Task: estimate the r2SCAN+U result for Li<sub>5</sub>Fe<sub>2</sub>O<sub>7</sub> in C2/c.
Answer: volume 8 Å³/atom

Q: What does r2SCAN+rVV10 give for Ir<sub>3</sub>TeBr<sub>7</sub> in P3m1?
A: The volume is 26 Å³/atom.

Task: estimate the r2SCAN+rVV10 result for Tl<sub>2</sub>EuF<sub>8</sub> in I4/mmm.
Answer: volume 15 Å³/atom

Q: What does r2SCAN+rVV10 give for AgIn<sub>5</sub>Po<sub>8</sub> in P-42m?
A: The volume is 38 Å³/atom.